First-principles data

formula, symmetry, method, remark, excess enthalpy over a mechanical mixture of P-62m AgZn5 and P-62m AgMg5 [meV/atom]
ZnMg4Ag, Cmmm, rVV10, doubtful: the cell and its end members may not have kept one structure, -36.36